Simulation summary

| formula | case | method | remark | result |
|---|---|---|---|---|
| short-circuited CoSi₂/o-Hf₀.₅Zr₀.₅O₂/CoSi₂ heterostructure (polar Pca2_1 phase, Si-terminated electrodes, all layers (001)-oriented) | 8 cation planes thick, ordered alloy, fluorite-type CoSi2 strained to fit the film, abrupt single-domain model, polarization counted from cubic fluorite, with 1/2 O removed for each outermost cation at its top interface, polarized toward the top interface, at the interface that the polarization points away from | r2SCAN+rVV10 | not checked against measurements; the electrode is strained by up to 5.1% | height of the first electrode layer above the film's outermost cations 2.84 angstrom; vertical buckling in the electrode's terminating layer at the interface 0.10 angstrom; net Bader charge on the half of the electrode adjacent to the interface 4.15 e/nm²; mean Bader charge q_Bader of the film's outermost O -1.50 e; maximum height of the film's O atoms above its outermost cation plane 1.22 angstrom |
| (001)-oriented ferroelectric KNbO₃ film (P4mm) sandwiched between short-circuited iridium-terminated IrAl(001) electrodes | 16 cation planes thick, ending in NbO2 below and KO above, CsCl-type IrAl strained to fit the film, abrupt single-domain model, polarized toward the top interface, at the interface that the polarization points away from | r2SCAN+rVV10 | not checked against measurements; the electrode is strained by up to 6.1% | height of the first electrode layer above the film's outermost cations 2.12 angstrom; vertical buckling in the electrode's terminating layer at the interface 0.01 angstrom; net Bader charge on the half of the electrode adjacent to the interface 0.57 e/nm²; mean Bader charge q_Bader of the film's outermost O -1.15 e; maximum height of the film's O atoms above its outermost cation plane 0.03 angstrom |
| ferroelectric Pca2_1 ZrO₂(001) film sandwiched between Mo(110) electrodes under short-circuit conditions | 8 cation planes thick, bcc Mo strained to fit the film, abrupt single-domain model, polarization counted from cubic fluorite, with 1 O removed for each outermost cation at its top interface, polarized away from the top interface, at the interface that the polarization points toward | r2SCAN+rVV10 | not checked against measurements; the film reconstructed here | height of the first electrode layer above the film's outermost cations 2.54 angstrom; vertical buckling in the electrode's terminating layer at the interface 0.41 angstrom; net Bader charge on the half of the electrode adjacent to the interface 0.51 e/nm²; mean Bader charge q_Bader of the film's outermost O -1.26 e; maximum height of the film's O atoms above its outermost cation plane 1.25 angstrom |
| wurtzite-phase Al₀.₈₆B₀.₁₄N(0001) layer between two platinum (111) contacts held at the same potential | 8 cation monolayers, minority cation in zigzag chains, fcc Pt lattice-matched to the film, abrupt monodomain model, interface on the head side of the polarization | r2SCAN+rVV10 | not checked against measurements; an electrode reconstructed | height of the first electrode layer above the film's outermost cations 2.43 angstrom; vertical buckling in the electrode's terminating layer at the interface 0.24 angstrom; net Bader charge on the half of the electrode adjacent to the interface -6.79 e/nm²; mean Bader charge q_Bader of the film's outermost N -2.34 e; maximum height of the film's N atoms above its outermost cation plane -0.48 angstrom |
| short-circuited TiN(111)/Hf₀.₅Zr₀.₅O₂(001)/TiN(111) capacitor with a polar Pca2_1 film and Ti-terminated electrodes | 8 cation planes thick, ordered alloy, rock-salt TiN strained to fit the film, abrupt single-domain model, polarization counted from cubic fluorite, with Nb in place of the metal of the electrode's first plane at its top interface, polarized away from the top interface, at the interface that the polarization points toward | r2SCAN+rVV10 | not checked against measurements; the film became distorted at an interface; the film reconstructed here | height of the first electrode layer above the film's outermost cations 2.63 angstrom; vertical buckling in the electrode's terminating layer at the interface 0.24 angstrom; net Bader charge on the half of the electrode adjacent to the interface 5.51 e/nm²; mean Bader charge q_Bader of the film's outermost O -1.41 e; maximum height of the film's O atoms above its outermost cation plane 1.56 angstrom |
| (001)-oriented ferroelectric PbZr₀.₅Ti₀.₅O₃ film (P4mm) sandwiched between short-circuited cobalt-terminated CoAl(001) electrodes | 16 cation planes thick, ending in (Zr,Ti)O2 below and PbO above, ordered alloy, CsCl-type CoAl strained to fit the film, abrupt single-domain model, polarized toward the top interface, at the interface that the polarization points toward | r2SCAN+rVV10 | not checked against measurements | height of the first electrode layer above the film's outermost cations 1.96 angstrom; vertical buckling in the electrode's terminating layer at the interface 0.22 angstrom; net Bader charge on the half of the electrode adjacent to the interface 0.02 e/nm²; mean Bader charge q_Bader of the film's outermost O -1.20 e; maximum height of the film's O atoms above its outermost cation plane -0.15 angstrom |
| ferroelectric Pca2_1 HfO₂(111) film sandwiched between Ru(0001) electrodes under short-circuit conditions | 6 cation planes thick, hcp Ru strained to fit the film, abrupt single-domain model, polarization counted from cubic fluorite, with 1/2 H added for each outermost cation at its top interface, polarized away from the top interface, at the interface that the polarization points away from | r2SCAN+rVV10 | not checked against measurements | height of the first electrode layer above the film's outermost cations 3.05 angstrom; vertical buckling in the electrode's terminating layer at the interface 0.15 angstrom; net Bader charge on the half of the electrode adjacent to the interface 2.37 e/nm²; mean Bader charge q_Bader of the film's outermost H -0.31 e; mean Bader charge q_Bader of the film's outermost O -1.24 e; maximum height of the film's H atoms above its outermost cation plane 1.62 angstrom |